DFT results

We ran DFT-PBEsol on v(N)^× (site 2 of 3) in trigonal In4N3P in No. 156 (32-atom cell, from the pure elements) and found that its defect formation enthalpy ΔHf is 1.3 eV.